Simulation summary

Calculations on the reaction Ir(CH2CHCHCH2)(Cp)* + O* → Ir(cyclo[CCHCHCHCH])(CH2CHCHCH2)* + OH* on Ir(111) precovered with 7.4 O per nm² (1.61 nm² cell) with optB88-vdW//rev-vdW-DF2 (remark: the same calculation in rev-vdW-DF2 missed its lab check on clean surfaces' barriers; the clean surface's cell may differ in width) yield an ETS(covered) − ETS(clean), both relative to the gas phase of 0.54 eV.
Calculations on the reaction Ru(acac)2(CO)2* → Ru(acac)(CO)2* + acac* on Ru(0001) precovered with 5.0 H per nm² (1.59 nm² cell, acac: acetylacetonate) with optB88-vdW//rev-vdW-DF2 (remark: the same calculation in rev-vdW-DF2 missed its lab check on clean surfaces' barriers; the search may have missed a lower arrangement of the layer; DFT didn't follow the whole path; the clean surface's value is doubtful) yield an ETS(covered) − ETS(clean), both relative to the gas phase of 0.15 eV.
With RPBE//rev-vdW-DF2, we obtain for SiH2Cl2* → SiH2Cl* + Cl* on Ni/Si-terminated NiSi(111) with 6.9 Cl/nm² preadsorbed (1.16 nm² cell) (remark: the clean surface's value is doubtful; it binds differently on the clean surface) an ETS(covered) − ETS(clean), both relative to the gas phase of 1.67 eV.
Calculations on SiH3CH3* dissociation to CH3* and SiH3* on Si-precovered, Si-terminated NbSi2(10-12) (13.7 added atoms/nm²) (1.53 nm² cell) with RPBE//rev-vdW-DF2 (remark: the layer has a lower arrangement that the search missed; the clean surface was searched harder than the layer; it binds differently on the clean surface) yield an ETS(covered) − ETS(clean), both relative to the gas phase of 0.88 eV.
With rev-vdW-DF2, we obtain for chlorine transfer to the surface (Ta(CH3)3Cl2* → Ta(CH3)3Cl* + Cl*) on Al-terminated Al3Ta(110) with an initial Al adatom density of 17.2 nm⁻² (1.4 nm² cell) (remark: this method missed its lab check on clean surfaces' barriers; it binds differently on the clean surface) an ETS(covered) − ETS(clean), both relative to the gas phase of 0.13 eV.
With RPBE//rev-vdW-DF2, we obtain for the reaction Ru(acac)2(CO)2* → Ru(CH3C(O)CC(CH3)O)(acac)(CO)2* + H* on Al-terminated RuAl(100) precovered with 2.5 CH3 per nm² (1.61 nm² cell, acac: acetylacetonate) (remark: the barrier may be far too high, as the path may not begin at the reactant's lowest pose; the clean surface was searched harder than the layer) an ETS(covered) − ETS(clean), both relative to the gas phase of 0.39 eV.
With RPBE//rev-vdW-DF2, we obtain for the reaction H2O* + O* → 2 OH* on Al/Rh-terminated RhAl(110) precovered with 6.9 Al(CH3) per nm² (1.01 nm² cell) (remark: the surface itself rearranges; the layer rearranges into a higher form than its reference, and a lower one may exist; it binds differently on the clean surface) an ETS(covered) − ETS(clean), both relative to the gas phase of 2.19 eV.
Calculations on the reaction NiCp(NO)* → Ni(cyclo[CCHCHCHCH])(NO)* + H* on Si-terminated NiSi2(111) precovered with 7.8 H per nm² (1.15 nm² cell) with optB88-vdW//rev-vdW-DF2 (remark: the same calculation in rev-vdW-DF2 missed its lab check on clean surfaces' barriers; the surface itself rearranges; the layer rearranges into a higher form than its reference, and a lower one may exist; it binds differently on the clean surface) yield an ETS(covered) − ETS(clean), both relative to the gas phase of 1.37 eV.